| compound | space group | system | theory | remark | result |
|---|---|---|---|---|---|
| gaseous trimethoxy(methyl)silane (SiMe(OMe)3) | - | O atom (bonded to C and Si; one of 3 alike), isolated gas-phase molecule | r2SCAN+rVV10 | - | bonded O–C distance 1.42 Å; bonded O–Si distance 1.63 Å |
| RhH(CO)2* on Rh(111) | - | - | rev-vdW-DF2 | - | net QTAIM charge on the adsorbate -0.44 e; ΔWF on adsorption, 1.01 nm² per adsorbate 0.10 eV; maximum harmonic vibrational wavenumber of the adsorbate 1793 1/cm |
| interstitial Li in amorphous Sc2O3 | - | q = +1 e, Fermi level in mid-gap, arithmetic mean over the global-minimum sites of the cells | HSE06 on r2SCAN geometries | not checked against measurements; a learned potential made the glass | incorporation energy relative to an isolated Li atom -3.57 eV |
| dissociative electron capture by gaseous MoH2Cl3 to give MoHCl3⁻ and atomic hydrogen | - | - | B2GP-PLYP-D3(BJ)//ωB97X-D3(BJ) | not checked against measurements | reaction threshold energy from thermochemistry at 0 K -0.51 eV |
| aqueous oxidation of the Si-Si bond of SiH3-SiH3 (a cluster model of silicon) by H2O2 with H3O⁺ | - | +3 explicit H2O, [preassociated etchant] = 1 M, one-step oxidation | ωB97M-V/SMD//B3LYP-D4 | this method missed its lab check | relative Gibbs energy of the pre-reactive complex (25 °C, separated reactants as zero) 26.7 kJ mol⁻¹; Gibbs energy of the transition state relative to the separated reactants (2 Si-O bonds form, Si-Si breaks, O-O breaks and 3 H transfers, 25 °C) 134.5 kJ/mol; G_rel of the product complex (25 °C, reference: infinitely separated reactants) -488.6 kJ mol⁻¹ |
| conversion of surface-bound cyclo[C(CH2)CHCHCHCH] to cyclo[C(CH)CHCHCHCH] by O adatoms, with OH* as co-product, on Ru(0001) | - | - | optB88-vdW//rev-vdW-DF2 | the same calculation in rev-vdW-DF2 missed its lab check | activation barrier from reactants adsorbed at infinite separation 1.90 eV |
| clean Al(111) surface after uptake of 7.3 F atoms/nm² | - | reaction 1/2 F2(g) → F(surface), 0.83 nm^2 surface supercell | rev-vdW-DF2//r2SCAN+rVV10 | r2SCAN+rVV10 missed its lab check; a rebuilt layer, which a real surface needn't reach | mean differential reaction energy over the range from zero to this coverage -4.40 eV; interval-averaged reaction energy (coverage from 4.8/nm² to the current coverage) -4.45 eV |
| molecular N2 at an interstitial site in a-In-Ga-O (In:Ga atomic ratio 1:1) | - | EF at the CBM, relative to N2 gas | HSE06 (relaxed in HSE06) | a learned potential made the glass; not checked against measurements; without dispersion | s.d. of the q = 0 defect formation energy (DFE) among sites next to voids 0.51 eV |
| MoO(NH3)(OH)* → MoO(NH3)* + OH* on the Mo/N-terminated β-Mo2N(001) surface | - | - | rev-vdW-DF2 | this method puts whole depositions too far uphill | reaction energy E_rxn, non-interacting separate adsorbates 0.95 eV |
| Nb | - | - | r2SCAN + Boltzmann transport | the phonons aren't converged; the mean free path is too short for Boltzmann transport to be reliable | phonon-limited electrical resistivity at 295 K 19.6 μΩ-cm; phonon-limited electrical resistivity at 373 K 24.9 μΩ-cm; phonon-limited electrical resistivity at 673 K 44.2 μΩ-cm |
| Si | Fd-3m | Al on Si's site at the extrinsic stacking fault on (111), charge 0, with its carrier, as in a heavily doped crystal | HSE06 on r2SCAN geometries (VASP) | not checked against measurements; the cell has little or no gap | segregation energy at the site closest to the fault plane (negative = bound) -0.088 eV; minimum segregation energy among sites near the fault, negative if attractive -0.093 eV |
| Ag at the Σ9 (111)/(-1-15)[1-10] asymmetric tilt grain boundary in fcc Cu | - | one solute atom per 1.00 nm² | RPBE | the same calculation in r2SCAN missed its lab check | solute segregation energy to the lowest-energy site from a substitutional site in bulk Cu (negative if bound) -0.37 eV |
| clean (110) surface of molybdenum | - | reaction [C4H9S]* + GaMe3 → Me* + [C4H9S]GaMe2 (GaMe3 = trimethylgallium) at a full inhibitor layer of butanethiol (bound by BuSH → C4H9S* + ½ H2; 5.9 per nm²), less one molecule per cell,, simulation cell cross-section 1.54 nm² | r2SCAN+rVV10 | not checked against measurements; from a constrained structure, not a true saddle; the top may be a constrained point on the way into the layer | transition-state energy relative to the separated reactants 0.83 eV; ΔE‡ (from the adsorbed state) 1.20 eV |
| amorphous organosilicate dielectric (SiCOH) averaging 0.33 methyl groups per silicon atom (simulated as Si30C10O55H30) | - | one Kr atom, saddle point at a single cell's diffusion bottleneck, whose center is 1.23 Å from the closest atom of the guest-free glass, closest contact d(Kr–H) = 2.73 Å | r2SCAN+rVV10 | the glass is a bond-switching model | net Bader charge of the krypton atom 0.01 e; largest single-atom displacement of the glass network 2.28 Å; E_strain (glass) 0.78 eV |
| boron–barium neutral-atom pair in isolation | - | head-on approach along the lowest potential curve found, at the stated c.m. energy | scalar-relativistic LDA | not checked against measurements | classical turning point at 1000 eV 0.4144 Å; classical turning point at 3000 eV 0.2603 Å |
| interstitial H near the interface of amorphous Al2O3 on amorphous InGa3Zn2O8 | - | 0.9 Å into the amorphous InGa3Zn2O8 from interface 1, bonded to 1 O at charge +1, bonded to 1 Ga + 1 Zn at charge -1, Fermi level at the VBM of amorphous InGa3Zn2O8, against H2 molecules | r²SCAN | one site in one model; its depth differs with its charge; not checked against measurements | E_f (q = -1) 2.95 eV |